LaTaN2O (P4mm, #99) by BEEF-vdW -> shear modulus (Hill average) 37.21 GPa, Young's modulus (Hill average) 102.8 GPa, elastic constant C11 309.0 GPa, elastic constant C12 123.4 GPa, elastic constant C13 100.8 GPa
Au2AgSn4 (R-3m, #166) by PET-MAD-S 1.6 (machine-learned potential) -> shear modulus (Hill average) 15.76 GPa, Young's modulus (Hill average) 43.95 GPa, elastic constant C11 90.65 GPa, elastic constant C12 59.01 GPa, elastic constant C13 56.16 GPa, elastic constant C33 102.5 GPa
Nb3MnSi2Sn2 (P-6m2, #187) by PET-OMat-S (machine-learned potential) -> shear modulus (Hill average) 66.03 GPa, Young's modulus (Hill average) 166.3 GPa, elastic constant C11 173.2 GPa, elastic constant C12 86.12 GPa, elastic constant C13 86.25 GPa, elastic constant C33 171.7 GPa
Ca4N2HBr (R-3m, #166) by PET-OMat-S+D3(BJ) (machine-learned potential) -> shear modulus (Hill average) 38.20 GPa, Young's modulus (Hill average) 93.21 GPa, elastic constant C11 129.8 GPa, elastic constant C12 35.15 GPa, elastic constant C13 25.16 GPa, elastic constant C33 82.86 GPa
BaB2HfO6 (R-3, #148) by MACE-MPA-0+D3(BJ) (machine-learned potential) -> shear modulus (Hill average) 42.60 GPa, Young's modulus (Hill average) 111.8 GPa, elastic constant C11 227.0 GPa, elastic constant C12 69.45 GPa, elastic constant C13 64.25 GPa, elastic constant C33 105.5 GPa
HfSb (P213, #198) by PET-OMat-S (machine-learned potential) -> shear modulus (Hill average) 43.98 GPa, Young's modulus (Hill average) 116.1 GPa, elastic constant C11 195.8 GPa, elastic constant C12 62.92 GPa, elastic constant C44 33.17 GPa, Poisson's ratio (Hill average) 0.320
UGe3 (Pm-3m) by MACE-MPA-0 (machine-learned potential) -> shear modulus (Hill average) 45.59 GPa, Young's modulus (Hill average) 121.3 GPa, elastic constant C11 166.1 GPa, elastic constant C12 95.96 GPa, elastic constant C44 54.33 GPa, Poisson's ratio (Hill average) 0.331
AuCu7 (Fm-3m) by GFN1-xTB (tight binding) -> shear modulus (Hill average) 20.16 GPa, Young's modulus (Hill average) 55.88 GPa, elastic constant C11 99.47 GPa, elastic constant C12 72.74 GPa, elastic constant C44 26.56 GPa, Poisson's ratio (Hill average) 0.386
SrY2Cl8 (P4/mmm, #123) by SevenNet-l3i5 (machine-learned potential) -> shear modulus (Hill average) 15.67 GPa, Young's modulus (Hill average) 41.02 GPa, elastic constant C11 91.91 GPa, elastic constant C12 20.60 GPa, elastic constant C13 13.45 GPa, elastic constant C33 54.53 GPa
Cd4Hg3S6Se (R3m, #160) by PET-MAD-S 1.6 (machine-learned potential) -> shear modulus (Hill average) 13.45 GPa, Young's modulus (Hill average) 37.37 GPa, elastic constant C11 80.02 GPa, elastic constant C12 47.97 GPa, elastic constant C13 41.55 GPa, elastic constant C33 85.12 GPa
Nb6MoRu (Pmmm) by MACE-MPA-0 (machine-learned potential) -> shear modulus (Hill average) 60.20 GPa, Young's modulus (Hill average) 166.2 GPa, Poisson's ratio (Hill average) 0.381, longitudinal speed of sound in a polycrystal 5.864 km/s, transverse speed of sound in a polycrystal 2.576 km/s, elastic Debye temperature 335.0 K
Sc2SiS (R-3m, #166) by SevenNet-l3i5 (machine-learned potential) -> shear modulus (Hill average) 39.26 GPa, Young's modulus (Hill average) 103.2 GPa, elastic constant C11 135.6 GPa, elastic constant C12 57.88 GPa, elastic constant C13 77.48 GPa, elastic constant C33 137.0 GPa